Simulation summary

At the transition-state theory on r²SCAN+rVV10 level, a single Ir adatom at a square-microfacet (A-type) step on the Ag(111) surface (remark: this method missed its lab check on barriers; the adatom is metastable, as it's lower once it enters or rearranges the surface) shows a single-path rate of adatom descent at the step via the hopping mechanism at 25 °C of 0.064 s⁻¹, a single-path rate of adatom descent at the step via the hopping mechanism at 100 °C of 34 s⁻¹, a single-path rate of adatom descent at the step via the hopping mechanism at 250 °C of 44000 s⁻¹ and a single-path rate of adatom descent at the step via the hopping mechanism at 400 °C of 2.3e+06 s⁻¹.
According to transition-state theory on r²SCAN+rVV10 with RPBE's prefactor, a single Sb adatom at a close-packed step of fcc Co(100) (remark: this method missed its lab check on barriers) has a single-path rate of adatom descent at the step via the hopping mechanism at 25 °C of 0.014 s⁻¹, a single-path rate of adatom descent at the step via the hopping mechanism at 100 °C of 10 s⁻¹, a single-path rate of adatom descent at the step via the hopping mechanism at 250 °C of 18000 s⁻¹ and a single-path rate of adatom descent at the step via the hopping mechanism at 400 °C of 1.1e+06 s⁻¹.
According to transition-state theory on r²SCAN+rVV10, a single Zr adatom at an A step (with a square microfacet) of Re(0001) (remark: this method missed its lab check on barriers) has a single-path rate of adatom descent at the step via the hopping mechanism at 25 °C of 0.57 s⁻¹, a single-path rate of adatom descent at the step via the hopping mechanism at 100 °C of 190 s⁻¹, a single-path rate of adatom descent at the step via the hopping mechanism at 250 °C of 150000 s⁻¹ and a single-path rate of adatom descent at the step via the hopping mechanism at 400 °C of 6e+06 s⁻¹.
According to transition-state theory on RPBE with r²SCAN+rVV10's prefactor, a single Rh adatom at a close-packed step of Pt(100) (remark: the same calculation in r2SCAN+rVV10 missed its lab check on barriers; functionals disagree on its spin) has a single-path rate of adatom descent at the step via the hopping mechanism at 25 °C of 2.2e-07 s⁻¹, a single-path rate of adatom descent at the step via the hopping mechanism at 100 °C of 0.0016 s⁻¹, a single-path rate of adatom descent at the step via the hopping mechanism at 250 °C of 40 s⁻¹ and a single-path rate of adatom descent at the step via the hopping mechanism at 400 °C of 11000 s⁻¹.
At the transition-state theory on PBEsol level, a single Mo adatom at a close-packed step, with Co in every second site of its edge, of Mo(110) (remark: the same calculation in r2SCAN+rVV10 missed its lab check on barriers; the added element's arrangement is assumed; the prefactor is assumed, and may be tenfold off) shows a single-path rate of adatom descent at the step via the hopping mechanism at 25 °C of 0.55 s⁻¹, a single-path rate of adatom descent at the step via the hopping mechanism at 100 °C of 190 s⁻¹, a single-path rate of adatom descent at the step via the hopping mechanism at 250 °C of 140000 s⁻¹ and a single-path rate of adatom descent at the step via the hopping mechanism at 400 °C of 5.7e+06 s⁻¹.
According to transition-state theory on r²SCAN+rVV10 with PBEsol's prefactor, isolated Pd(ads) at step B (triangular microfacet) of Rh(111) (remark: this method missed its lab check on barriers; the slab's magnetism may be an artefact) has a single-path rate of adatom descent at the step via the hopping mechanism at 25 °C of 89 s⁻¹, a single-path rate of adatom descent at the step via the hopping mechanism at 100 °C of 10000 s⁻¹, a single-path rate of adatom descent at the step via the hopping mechanism at 250 °C of 2.2e+06 s⁻¹ and a single-path rate of adatom descent at the step via the hopping mechanism at 400 °C of 4.4e+07 s⁻¹.
At the transition-state theory on r²SCAN+rVV10 level, a single Al adatom at a square-microfacet (A-type) step on the Au(111) surface (remark: this method missed its lab check on barriers; the adatom is metastable, as it's lower once it enters or rearranges the surface; only a scale, as the barrier is under 3 kT) shows a single-path rate of adatom descent at the step via the hopping mechanism at 250 °C of 1.8e+11 s⁻¹ and a single-path rate of adatom descent at the step via the hopping mechanism at 400 °C of 3.5e+11 s⁻¹.
At the transition-state theory on RPBE with PBEsol's prefactor level, a single Ru adatom at a close-packed step of V(110) (remark: the same calculation in r2SCAN+rVV10 missed its lab check on barriers; the program warned about an electronic state) shows a single-path rate of adatom descent at the step via the hopping mechanism at 25 °C of 1.6e-14 s⁻¹, a single-path rate of adatom descent at the step via the hopping mechanism at 100 °C of 2.7e-09 s⁻¹, a single-path rate of adatom descent at the step via the hopping mechanism at 250 °C of 0.0025 s⁻¹ and a single-path rate of adatom descent at the step via the hopping mechanism at 400 °C of 5.1 s⁻¹.
At the transition-state theory on PBEsol with r²SCAN+rVV10's prefactor level, a single Bi adatom at a close-packed step of Cu(100) (remark: the same calculation in r2SCAN+rVV10 missed its lab check on barriers) shows a single-path rate of adatom descent at the step via the hopping mechanism at 25 °C of 1.1e-06 s⁻¹, a single-path rate of adatom descent at the step via the hopping mechanism at 100 °C of 0.0051 s⁻¹, a single-path rate of adatom descent at the step via the hopping mechanism at 250 °C of 75 s⁻¹ and a single-path rate of adatom descent at the step via the hopping mechanism at 400 °C of 15000 s⁻¹.
According to transition-state theory on PBEsol with r²SCAN+rVV10's prefactor, a single Sn adatom at a square-microfacet (A-type) step on the Ir(111) surface (remark: the same calculation in r2SCAN+rVV10 missed its lab check on barriers) has a single-path rate of adatom descent at the step via the hopping mechanism at 25 °C of 8.6e+09 s⁻¹ and a single-path rate of adatom descent at the step via the hopping mechanism at 100 °C of 2.4e+10 s⁻¹.
According to transition-state theory on r²SCAN+rVV10, a single Bi adatom at a close-packed step of W(110) (remark: this method missed its lab check on barriers; the slab's magnetism may be an artefact) has a single-path rate of adatom descent at the step via the hopping mechanism at 25 °C of 0.23 s⁻¹, a single-path rate of adatom descent at the step via the hopping mechanism at 100 °C of 85 s⁻¹, a single-path rate of adatom descent at the step via the hopping mechanism at 250 °C of 70000 s⁻¹ and a single-path rate of adatom descent at the step via the hopping mechanism at 400 °C of 2.9e+06 s⁻¹.
According to transition-state theory on RPBE with PBEsol's prefactor, a single Zn adatom at a close-packed step of Nb(110) (remark: the same calculation in r2SCAN+rVV10 missed its lab check on barriers; the slab's magnetism may be an artefact) has a single-path rate of adatom descent at the step via the hopping mechanism at 25 °C of 1.8e+07 s⁻¹, a single-path rate of adatom descent at the step via the hopping mechanism at 100 °C of 1.8e+08 s⁻¹, a single-path rate of adatom descent at the step via the hopping mechanism at 250 °C of 2.4e+09 s⁻¹ and a single-path rate of adatom descent at the step via the hopping mechanism at 400 °C of 1e+10 s⁻¹.
According to transition-state theory on r²SCAN+rVV10 with PBEsol's prefactor, a single Zr adatom at an A step (with a square microfacet) of Pd(111) (remark: this method missed its lab check on barriers; the adatom is metastable, as it's lower once it enters or rearranges the surface; the program warned about an electronic state; the slab's magnetism may be an artefact) has a single-path rate of adatom descent at the step via the hopping mechanism at 25 °C of 5.9e-12 s⁻¹, a single-path rate of adatom descent at the step via the hopping mechanism at 100 °C of 3.3e-07 s⁻¹, a single-path rate of adatom descent at the step via the hopping mechanism at 250 °C of 0.084 s⁻¹ and a single-path rate of adatom descent at the step via the hopping mechanism at 400 °C of 83 s⁻¹.
According to transition-state theory on RPBE with r²SCAN+rVV10's prefactor, a single W adatom at a square-microfacet (A-type) step on the Os(0001) surface (remark: the same calculation in r2SCAN+rVV10 missed its lab check on barriers) has a single-path rate of adatom descent at the step via the hopping mechanism at 25 °C of 7.4e-09 s⁻¹, a single-path rate of adatom descent at the step via the hopping mechanism at 100 °C of 0.00010 s⁻¹, a single-path rate of adatom descent at the step via the hopping mechanism at 250 °C of 5.7 s⁻¹ and a single-path rate of adatom descent at the step via the hopping mechanism at 400 °C of 2400 s⁻¹.